Calculated properties

[r²SCAN on HSE06 geometries] diamond cubic Si, Cr substitutional (Cr_Si), -1 charge state, S = 3/2, near-C3v symmetry: net spin on all the Cr atoms = 3.28 electrons, net spin on all the Si atoms = -0.28 electrons
[HSE06] beta-Si3N4, substitutional Cr impurity at the Si site (Cr_Si), Q = -1, S = 3/2, point group ~Cs: net spin on all the Cr atoms = 2.72 electrons, net spin on all the N atoms = 0.18 electrons, net spin on all the Si atoms = 0.10 electrons